DFT results

RPBE run on fcc Ir Σ7 (321)[-111] symmetrical tilt boundary containing Ta, 0.83 nm² per solute atom (remark: only its sign in r2SCAN was checked against measurements) finished: solute-induced change in the work of separation per solute atom in the Rice-Wang model, solute staying where cleavage leaves it (negative = embrittling) = 0.28 eV